Simulation summary

KPF6 in R-3, +1.8% shear, axes [0001] and [11-20]
functional: GGA-PBEsol
calculated minimum direct band gap: 7.272 eV